ScBiSe2Te, two-dimensional crystal by DFT-PBE -> frequency of the lowest Γ-point optical mode (negative values denote imaginary frequencies) 48.19 cm⁻¹
YSc2Al2N5 (R3m, no. 160) by MACE-MPA-0+D3(BJ) (machine-learned potential) -> frequency of the lowest Γ-point optical mode (negative values denote imaginary frequencies) 113.8 cm⁻¹
TiBiAl2O6 (P4/mmm, no. 123) by DFT (LDA) -> frequency of the lowest Γ-point optical mode (negative values denote imaginary frequencies) -264.0 cm⁻¹
SnF2 (stannous fluoride) (P42/mnm, no. 136) by DFT-PBEsol -> frequency of the lowest Γ-point optical mode (negative values denote imaginary frequencies) -140.2 cm⁻¹, ⟨ε_∞⟩ 3.746, static refractive index n(0) averaged over directions 1.935